Calculated properties

We ran HSE06 on RuLiO3 (space group Pmmm) and found that its formation energy is -1.0 eV/atom. When Hf3Si3N8 (space group R-3m) is calculated with HSE06, the formation energy is -1.1 eV/atom. We ran PBEsol on ZrCrAu₈ (space group P4/m, #83) and found that its formation energy is -0.2 eV/atom. We ran mBEEF on TiZrB₄ (space group P6/mmm, #191) and found that its formation energy is -1.0 eV/atom. We ran PBEsol on Ba₂Zn₂SiGe (space group P-6m2, #187) and found that its formation energy is -0.5 eV/atom. When CsAgBr2 (space group R-3m) is calculated with PBEsol+D3(BJ), the formation energy is -1.2 eV/atom. We ran PBEsol on Al₅P₂Sb₃ (space group I-4m2, #119) and found that its formation energy is -0.2 eV/atom. We ran LAK on LuFeO₃ (space group R-3c, #167) (remark: doubtful: it includes the strain energy of another functional's geometry) and found that its formation energy is -2.7 eV/atom. We ran PBEsol on Y₂TaNbO₈ (space group C2, #5) and found that its formation energy is -3.3 eV/atom. When AlBP₂ (space group Pmc2₁, #26) is calculated with PBEsol, the formation energy is -0.3 eV/atom. When LaScP2 (space group P4/mmm) is calculated with r2SCAN, the formation energy is -1.6 eV/atom. We ran r2SCAN on ZnPbSb₂ (space group I-42d, #122) and found that its formation energy is 0.0 eV/atom. When Zr₂Au₃ (space group P4/nmm, #129) is calculated with vdW-DF-cx (remark: doubtful: it includes the strain energy of another functional's geometry), the formation energy is -0.6 eV/atom. When CaLaPt (space group Cmcm) is calculated with HSE06, the formation energy is -0.9 eV/atom. When AuGaSe2O8 (space group C2/m) is calculated with MACE-MPA-0 (machine-learned potential) (remark: doubtful: it relaxed to a cell whose proportions differ from the given one's by over 8%), the formation energy is -0.9 eV/atom. When Sn₂Bi₂Te₅ (space group P-3m1, #164) is calculated with rVV10, the formation energy is -0.3 eV/atom. We ran MS-B86bl on PbSn₅S₆ (space group C2/m, #12) (remark: doubtful: it includes the strain energy of another functional's geometry) and found that its formation energy is -0.3 eV/atom. We ran PET-OMat-S (machine-learned potential) on Au₂InPdSb₂ (space group R3m, #160) and found that its formation energy is -0.1 eV/atom. When Sb2Al2PAs3 (space group R3m) is calculated with BEEF-vdW, the formation energy is 0.0 eV/atom. We ran r²SCAN+D3(BJ) on Hf₂TiS₆ (space group R-3, #148) and found that its formation energy is -1.8 eV/atom. We ran LDA on V₅Si (space group Cmmm, #65) (remark: doubtful: it includes the strain energy of another functional's geometry) and found that its formation energy is -0.2 eV/atom. We ran PET-OMat-S (machine-learned potential) on Y₃PS₂ (space group P-3m1, #164) and found that its formation energy is -1.9 eV/atom. We ran r2SCAN on CaCu2P4 (space group I4/mmm) and found that its formation energy is -0.4 eV/atom. We ran MACE-MPA-0 (machine-learned potential) on CoNiCu (space group P3m1) and found that its formation energy is 0.1 eV/atom.